{"formula": "VSSe", "sg": "P3m1", "case": "2D form, 3 layers", "xc": "PBE+D3(BJ)", "cleavage energy E_cl [J/m^2]": 0.55}
{"formula": "W2MoS6", "sg": "Cm", "xc": "PBEsol", "remark": "doubtful: it includes the strain energy of another functional's geometry", "formation energy from the elements [eV/atom]": -1.01}
{"formula": "Cs4Au6S5", "sg": "P31m", "case": "Va_{S}⁰ (3-fold site), 30-atom cell", "xc": "PBEsol", "mean radial displacement of the defect's first coordination shell (positive outward) [Å]": -0.275, "maximum atomic displacement in the host lattice [Å]": 0.496}
{"formula": "GaAl2As3", "sg": "Immm", "xc": "LDA", "D(E) averaged from about 0.2 eV below to about 0.2 eV above E_F [states/eV per atom]": 0.482}
{"formula": "NbWS2Se2", "sg": "Cm", "xc": "r2SCAN", "remark": "doubtful: it includes the strain energy of another functional's geometry", "formation energy from the elements [eV/atom]": -0.87}
{"formula": "Cd2HgSTe2 (010)", "sg": "Imm2", "case": "8.9 Å film", "xc": "HSE06@PBE", "ionization potential [eV]": 5.73}
{"formula": "C11b WSi2 (001)", "case": "3.9 Å film", "xc": "rev-vdW-DF2", "D(E) averaged from about 0.2 eV below to about 0.2 eV above E_F [states/eV per atom]": 1.049}
{"formula": "PtZnSn2", "sg": "P-3m1", "case": "(10-10) surface, 7.6 Å film", "xc": "PBEsol", "work function [eV]": 4.25}
{"formula": "MgZrN2 (11-20)", "sg": "R-3m", "case": "8.0 Å film", "xc": "HSE06", "ionization potential [eV]": 4.35}
{"formula": "MgMnMo2N4", "sg": "P-3m1", "case": "(11-20) surface, 7.1 Å film", "xc": "r2SCAN", "D(E) averaged from about 0.2 eV below to about 0.2 eV above E_F [states/eV per atom]": 0.390, "spin polarization around the Fermi energy [%]": -30.13, "max. atomic spin moment m_s [μB]": 3.030}
{"formula": "LuAl3O6", "sg": "R3", "case": "Va_{Lu}⁰, 40-atom cell", "xc": "PBEsol", "mean radial displacement of the defect's first coordination shell (positive outward) [Å]": 0.116, "maximum atomic displacement in the host lattice [Å]": 0.207}
{"formula": "AgCuS", "sg": "Cmcm", "case": "Ni_{Cu}, 1 in 8", "xc": "PET-OMat-S+D3(BJ) (machine-learned potential)", "remark": "doubtful: it relaxed to a cell whose proportions differ from the given one's by over 8%", "substitution energy [eV]": 0.13}
{"formula": "AgCu7PbN3", "sg": "Cm", "case": "middle pair", "xc": "LDA", "remark": "doubtful: it includes the strain energy of another functional's geometry", "pair binding energy (negative = bound) [eV]": -0.837}
{"formula": "YBr", "sg": "P-3m1", "xc": "rVV10", "D(E) averaged from about 0.4 eV below to about 0.4 eV above E_F [states/eV per atom]": 1.000}
{"formula": "Zn5S4Te", "sg": "I-4m2", "case": "(100) surface, 3.9 Å film", "xc": "PET-OMat-S (machine-learned potential)", "remark": "doubtful: the cells may differ in a second way, such as a distortion that only some of them made, so their differences needn't come from the stated change", "surface energy σ [J/m^2]": 0.25}
{"formula": "HfSTe", "sg": "P3m1", "xc": "PBE+D3(BJ)", "formation energy from the elements [eV/atom]": -1.24}
{"formula": "LiBiO3 (11-20)", "sg": "R-3c", "case": "8.2 Å film", "xc": "LDA", "remark": "doubtful: it includes the strain energy of another functional's geometry", "surface energy σ [J/m^2]": 1.36}
{"formula": "ZrTiS4", "sg": "Cmmm", "xc": "GFN1-xTB (tight binding)", "remark": "doubtful: it relaxed to a cell whose proportions differ from the given one's by over 8%", "average volume per atom [Å3/atom]": 20.3}
{"formula": "InBNP (11-20)", "sg": "P3m1", "case": "6.8 Å film", "xc": "PBE", "surface energy σ [J/m^2]": 0.59}
{"formula": "RhCo4 (110)", "sg": "I4/m", "case": "7.9 Å film", "xc": "r2SCAN", "work function [eV]": 4.29}
{"formula": "CdZn2S2Se (100)", "sg": "Imm2", "case": "6.0 Å film", "xc": "PBE+D4", "ionization potential [eV]": 5.79}
{"formula": "Mg4SeTe3", "sg": "P-4m2", "case": "Cl_{Se}, 1 in 4", "xc": "r2SCAN", "remark": "doubtful", "M_tot per cell [μB]": 0.172, "max. atomic spin moment m_s [μB]": 0.005}
{"formula": "InGaAsSb", "sg": "R3m", "case": "Va_{Ga}⁰, 28-atom cell", "xc": "PBE", "mean radial displacement of the defect's first coordination shell (positive outward) [Å]": -0.174, "maximum atomic displacement in the host lattice [Å]": 0.627}
{"formula": "TiCrCN", "sg": "R3m", "case": "Va_{C}⁰, 28-atom cell", "xc": "r2SCAN", "remark": "not the ground state", "D(E) averaged from about 0.4 eV below to about 0.4 eV above E_F [states/eV per atom]": 0.349, "spin polarization around the Fermi energy [%]": 24.47, "M_tot per cell [μB]": 16.49, "max. atomic spin moment m_s [μB]": 2.480}